DFT results

r2SCAN gives Mn3FeNiSi5 (space group P212121, No. 19) a volume of 11.4 Å³/atom.